Computed values

- TS1 structure on the aqueous-phase pathway for Ga–O scission of GaCl2(H2O)-OGa(OH)2(H2O) (a molecular model of Ga2O3) by the HF2⁻ anion, 3 further explicit waters, etchant at 1 mol/L, a path on which the metal first binds the new group; at this point: Ga-F forms: B3LYP-D4/C-PCM length of the Ga–O bond to the leaving group 1.872 Å, magnitude of the imaginary wavenumber 121 cm^-1, interatomic distance r(Ga-F) for the developing bond 2.528 Å, angle between the incoming and leaving groups at the reaction center 80 degrees
- gaseous LaCp, name: (cyclopentadienyl)lanthanum: binary-encounter-Bethe (BEB) theory on G0W0 levels//ωB97X-D3(BJ) (remark: not checked against measurements; a ground state's spin is unsure; spin-contaminated) total electron-impact ionization cross section at 50 eV 21.0 Å², total electron-impact ionization cross section at 70 eV 20.8 Å², total electron-impact ionization cross section at 100 eV 19.3 Å², total electron-impact ionization cross section at 200 eV 14.5 Å², total electron-impact ionization cross section at 500 eV 8.16 Å², total electron-impact ionization cross section at 1000 eV 4.87 Å²
- reaction of surface-bound NH3 with one iodine adatom to yield NH2 and HI, both adsorbed, on the Si-terminated (210) face of HfSi (b axis shortest, a axis longest): RPBE//rev-vdW-DF2 (remark: not checked against measurements) reaction energy with each species adsorbed separately 1.76 eV
- 2H-WSe2, P-Re pair (P_{Se}–Re_{W}), 2H polytype, at the measured lattice, charge 0, atom: P with 1 Re at 2.42 Å and 2 W at 2.43 Å, part of the defect: PBEsol ΔSCF on r²SCAN geometries (remark: such values missed their lab check, which had only other elements) P 2p XPS chemical shift vs. P on the Se site (q = -1) 0.62 eV
- gas-phase dissociative ionization e⁻ + BCl2(OtBu) → BCl(OtBu) + Cl⁺ + 2 e⁻: CCSD(T)//ωB97X-D3(BJ) (remark: not checked against measurements) 0 K thermochemical threshold energy 17.94 eV
- amorphous InGaZnO4 with 6.9 OH per nm², band of the bend of OH bonded to Ga and In (the 2nd highest in wavenumber of 4 such; one mode per cell) at the reacting site before the step O-H* + WF6 → O-WF5* + HF, 1.2 nm² cell: rev-vdW-DF2 (remark: not checked against measurements; one small patch, and a learned potential made the glass) IR intensity per cell with the field normal to the surface 6.6 km/mol
- Ru2Al3 (I4/mmm), Fe migration by the vacancy mechanism, on Al's site, paired with a vacancy of Al, rich limits set by the pure elements or spontaneous vacancies, ignoring other compounds: RPBE on r²SCAN geometries (remark: the same calculation in r2SCAN missed its lab check; an upper bound; diffusion in real samples may be far faster) Q with thermal equilibrium vacancies (Ru-rich limit) 2.43 eV, Q with thermal equilibrium vacancies (Al-rich limit) 3.55 eV
- Al7BN8 (Cm), Al-site Ni, an ordered alloy, on the 4b site with 4 N neighbours at a mean 1.90 Å, with the pure elements as reservoirs: HSE06 (remark: a hybrid suits this metal reservoir poorly; not checked against measurements) formation energy (charge -2, Fermi level at VBM) 10.20 eV, formation energy (charge -3, Fermi level at VBM) 15.24 eV
- Mg-Hf co-doped h-BN-like AlN (16.7% Mg, 16.7% Hf of cation sites), constrained to be planar, clamped to the wurtzite phase's (0001) plane at -3% biaxial strain, one quasi-random Al32Mg8Hf8N48 cell: LDA (remark: not checked against measurements) unit-cell dimension a 3.122 Å, cell length c 4.604 Å
- Pb2ZrTiO6 (R3m), Zr-site Mn: DD-RSH-CAM (remark: a further charge may be stable; this method missed its lab check) maximum stable charge state 3 e
- MgZnSe2 (P-4m2), Mg-site Pb, an ordered alloy: DD-RSH-CAM spectral width of the emission at T = 300 K (e⁻ capture, initial q = +1) 0.37 eV
- α-cristobalite SiO2(101) at 4.9 Si-CH3 groups/nm², etch step (*O)3Si(CH3) + HF(g) + HF(g) → (*O)2SiF(CH3) + *OH + HF(g) (HF breaking the Si-O back bond, with a second HF as the proton's relay), 1.63 nm² cell: HSE06-D3(BJ)//r²SCAN+rVV10 with a CCSD(T) cluster correction (remark: r2SCAN+rVV10 missed its lab check on barriers; a higher saddle may lie on the way; the saddle covers only a later part of the step; the saddle covers only part of the step) ΔE‡_rev (adsorbed products → TS) 0.12 eV
- wurtzite AlN (P63mc), S-Zr pair (S_{N}–Zr_{Al}), charge +1, spin 1/2, about Cs symmetry, nucleus: Al with 4 N at 1.86 to 1.90 Å, 3.23 Å from the atom with the most spin, mean of 2 alike: HSE06 (remark: the isotropic part lacks core polarization) ²⁷Al isotropic hyperfine coupling constant 6.46 MHz, ²⁷Al dipolar hyperfine coupling b (A∥ = a_iso + 2b) 0.86 MHz
- TiC (Fm-3m), interstitial O, most stable site, O takes a site of C and pushes that atom out, O next to 6 Ti and 1 C, host C displaced off the lattice sites, O taken from O2 gas: PBEsol on rescaled r²SCAN geometries (remark: not checked against measurements) solution energy E_sol excluding zero-point energy -1.29 eV, E_sol incl. r2SCAN ZPE -1.26 eV
- non-crystalline Ni3Si, melt-quenched, begun with parallel moments: PBEsol (remark: one sample is partly crystalline; a learned potential made the glass) rough relative contribution of nickel to the PDOS at the Fermi level 97 %, rough relative contribution of silicon to the PDOS at the Fermi level 3 %
- cubic BAs (F-43m), C on As's site next to interstitial H, charge -1, C3v symmetry, atom: the defect's H, with 1 B as neighbours: r2SCAN (remark: further local modes may be missing) maximum eigenvalue of the atom's 3×3 on-site Hessian block (all other atoms frozen) 15.9 eV/Å², intermediate principal value of the onsite force-constant tensor Φii (all other atoms clamped) 2.76 eV/Å², on-site force constant along the softest direction (all other atoms fixed) 2.76 eV/Å², harmonic ZPE(H) − ZPE(D) 67 meV
- polar orthorhombic HfO2 (Pca21), Hf-site Zr, charge -1, spin 1/2, about C1 symmetry, nucleus: Zr with 7 O at 2.10 to 2.29 Å, part of the defect and with the most spin: HSE06 (remark: hardly checked against measurements for such a metal; much of the isotropic part may be the PAW potential's error; the isotropic part is numerically unsure by about 3 MHz; the electron may be partly the host's own; the orbital term is left out, and may be large; the isotropic part lacks core polarization) zirconium-91 principal hyperfine coupling (smallest in magnitude) 39.6 MHz, A(⁹¹Zr) principal value (middle in magnitude) 90.1 MHz, ⁹¹Zr hyperfine interaction tensor eigenvalue of greatest magnitude 103 MHz
- beta-Ga2O3 (C2/m), Ca on Ga's site next to N on O's site, charge +3, spin 1/2, on the O site with 3 Ga at a mean 1.91 Å and the Ga site with 6 O at a mean 2.00 Å, about C1 symmetry, nucleus: N with 2 O at 1.33 to 1.36 Å and 1 Ga at 2.24 Å, part of the defect and with the most spin: PBEsol on HSE06 geometries a_iso(¹⁴N) 25.7 MHz, ¹⁴N anisotropic hyperfine constant b (A∥ = a + 2b) 33.7 MHz, ¹⁴N NQCC 4.48 MHz, net unpaired spin inside the atomic Voronoi polyhedron 0.571 electrons
- gas-phase protolysis Ir(CH2CHCHCH2)Cp + HCl → Ir(CH2CHCHCH2)Cl + CpH: transition-state theory with Eckart tunneling on PBE0-D3(BJ)//ωB97X-D3(BJ) (remark: the same calculation in ωB97M-V missed its lab check on rates) log₁₀[k∞(100 °C)/(cm³ molec⁻¹ s⁻¹)] -27.5, log₁₀[k∞(200 °C)/(cm³ molec⁻¹ s⁻¹)] -24.3, log₁₀[k∞(300 °C)/(cm³ molec⁻¹ s⁻¹)] -22.3, log₁₀[k∞(400 °C)/(cm³ molec⁻¹ s⁻¹)] -20.8
- product complex for the gas-phase protonolysis reaction TiH2Br2 + H2 → TiH3Br + HBr, singlet: ωB97X-D3(BJ) H–Br separation for the bond created by the reaction 1.43 Å, Mayer bond order of the H–Br bond formed in the reaction 0.95
- the reaction MoCl4(g) + 4 SiH2I2(g) → MoSi2(s) + 2 SiCl2(g) + 8 HI(g): optB88-vdW//rev-vdW-DF2 (remark: this method missed its lab check, putting depositions too far uphill) ΔE_elec of reaction 4.38 eV, reaction Gibbs energy at 200 °C with all gaseous species at partial pressures of 1 bar 1.07 eV, reaction Gibbs energy at 300 °C with all gaseous species at partial pressures of 1 bar 0.47 eV, reaction Gibbs energy at 400 °C with all gaseous species at partial pressures of 1 bar -0.13 eV
- wurtzite GaN (P63mc), Al on Ga's site next to Be on Ga's site, charge 0, spin 1/2, about Cs symmetry, nucleus: Ga with 4 N at 1.94 to 1.95 Å, 4.39 Å from the atom with the most spin, mean of 2 alike: HSE06 ⁶⁹Ga quadrupole coupling constant 1.96 MHz, quadrupolar asymmetry parameter ηQ 0.36, net unpaired spin inside the atomic Voronoi polyhedron 0.001 electrons, atomic d spin population ρd (PAW sphere) 0.001 electrons
- wurtzite CdSe (P63mc) with In on 2.78% of the Cd sites (4.9×10²⁰ cm⁻³), periodic array of neutral dopants, at the undoped r2SCAN+rVV10 lattice, no spin-orbit coupling: TASK on r²SCAN geometries (remark: not checked against measurements) number of free electrons donated by each dopant atom 1
- polar o-HfO2 with 12.5% of the cations replaced by Y and 3.12% of the O sites left vacant as compensation, (111) film at 0% biaxial strain, one quasi-random Hf28Y4O62 cell, uniform polarization reversal with oxygen crossing the cation planes, through Pbcm: r2SCAN (remark: the same calculation in r2SCAN+rVV10 missed its lab check; real films switch at far lower fields) intrinsic Ec from the steepest slope of the path (forward) 24.7 MV/cm, intrinsic Ec from the steepest slope of the path (backward) 30.2 MV/cm
- Si at the Σ11 (113)[1-10] symmetric tilt grain boundary in bcc W, one solute atom per 1.00 nm²: RPBE (remark: the same calculation in r2SCAN missed its lab check) impurity segregation energy from substitutional solution in bulk tungsten, energetically most favourable site (negative if bound) -1.71 eV
- zinc-blende SiGe (F-43m), interstitial Co, an ordered alloy, charge 0, spin 3/2, about Td symmetry, nucleus: Co with 4 Si at 2.44 to 2.45 Å and 6 Ge at 2.80 to 2.81 Å, part of the defect and with the most spin: r²SCAN on HSE06 geometries net unpaired spin inside the atomic Voronoi polyhedron 1.835 electrons
- hydroxylated monoclinic ZrO2(-111), with 4.5 bridging OH per nm², O atom (bonded to N, and to Zr of the surface) of intact adsorbed N2O, coverage 0.75 per nm²: HSE06 ΔSCF on r²SCAN+rVV10 geometries (remark: its lab check passed, but had no case like this; less sure, as electrons probably drifted into a level that the hole pulls down) O 1s BE (vs. E_vac of the adsorbate-free surface, one-point calibration to experiment) 540.51 eV, ΔEB(O 1s) relative to the substrate line 5.88 eV
- reaction Si2H6* → 2 SiH3* on Si-terminated IrSi(011) (axes b < a < c) precovered with 5.1 F per nm², 1.57 nm² cell: harmonic transition-state theory on r²SCAN+rVV10//rev-vdW-DF2 (remark: the same calculation in rev-vdW-DF2 missed its lab check on clean surfaces' barriers; any barrier to entering the layer is left out; only an estimate, as no saddle converged; further bonds break past the saddle) decadic logarithm of the reactive sticking coefficient at 300 °C in the absence of blocking by the layer -2.0
- V (Im-3m), F trapped at a vacancy, F next to 5 V: r²SCAN+rVV10 on rescaled r²SCAN geometries (remark: not checked against measurements; run without spin, though r2SCAN would give the crystal moments) interstitial F–vacancy binding energy without zero-point correction (positive = attractive) 1.31 eV, zero-point-corrected vacancy binding energy E_bind of interstitial F (ZPE from r2SCAN, positive when binding is favorable) 1.32 eV
- HfZrO4 (Pc), C-Ti pair (C_{O}–Ti_{Hf}), polar orthorhombic phase, Hf and Zr in alternate (001) planes, charge -1, spin 1/2, on the O site with 2 Hf and 1 Zr at a mean 2.11 Å, about C1 symmetry, nucleus: O with 2 Zr at 2.03 to 2.15 Å and 1 Hf at 2.11 Å, 2.93 Å from the atom with the most spin: DD-PBE0 on HSE06 geometries (remark: this charge is never the stable one) ¹⁷O hyperfine coupling (Axx + Ayy + Azz)/3 -8.45 MHz, anisotropic ¹⁷O hyperfine coupling constant b (A∥ = a + 2b) -2.76 MHz, nuclear quadrupole coupling constant of ¹⁷O 1.61 MHz, net unpaired spin inside the atomic Voronoi polyhedron 0.017 electrons
- fifth transition state in the aqueous cleavage of the Si-O bond of SiF3-OSn(OH)3 (a cluster model of a silicate of Sn) by OH⁻, 3 further explicit waters, etchant at 1 mol/L, associative path; at this point: Si-O breaks: ωB97M-V/SMD//B3LYP-D4 Wiberg bond index of the Si–O bond to the leaving group 0.06, IAO charge on the central Si atom 2.00 e, IAO partial charge of the leaving oxygen atom -0.93 e
- SiH2Cl2 adsorbed on Si-terminated NbSi2(10-12) precovered with 13.7 Si per nm², 1.53 nm² cell: r²SCAN+rVV10//rev-vdW-DF2 (remark: the same calculation in rev-vdW-DF2 missed its lab check on clean surfaces; an adsorbed state may be short-lived; the layer has a lower arrangement that the search missed; it binds differently on the clean surface) shift in adsorption energy vs. the clean surface (positive if weaker) 0.50 eV